compound & symmetry & system & theory & remark & result \\
\hline
defect chalcopyrite zinc indium telluride & - & - & the study of doping limits (r2SCAN, against HSE06's band edges) & - & n-type doping limit below the conduction-band bottom 0.27 eV; p-type doping limit above the valence-band top 0.53 eV; lower doping limit 0.27 eV \\
LiGeSbSe3 & P3m1 & - & r2SCAN+rVV10, without spin-orbit coupling, averaged at 300 K, over all directions & - & mean hole mass 0.60 mₑ \\
NiPt2Zn & Cmmm & (021) surface, slab: large & RPBE & - & adsorption energy of C by RPBE 2.07 eV; adsorption energy of CO by RPBE -1.48 eV; adsorption energy of C less that of CO by RPBE 3.56 eV \\
BaCuScS3 & Cmcm & - & r²SCAN & - & density 4.43 g/cm³; energy above competing phases -75 meV/atom; cohesive energy 5.03 eV/atom \\
Zr3FeN & Cmcm & (011) surface & r²SCAN & - & surface energy 1.9 J/m2 \\
AcTaO$_{4}$ & Cmc2$_{1}$, No. 36 & - & HSE06 & - & computed band gap 4.8 eV \\
Sr2Bi2Se5 & P-3m1 & interstitial As & the study of a defect (r2SCAN+rVV10, against HSE06's band edges) & - & defect's formation energy in mid-gap, under the growth that favours it 1.39 eV; interstitial's formation energy in mid-gap, from its element 1.39 eV \\
(212) Hf$_{7}$N$_{8}$ surface & P$\bar{1}$, No. 2 & - & r²SCAN & on (212), O next to Hf, H to Hf and N & barrier to splitting adsorbed H2O in r2SCAN 0.10 eV; transition-state energy for splitting H2O in r2SCAN -0.845 eV \\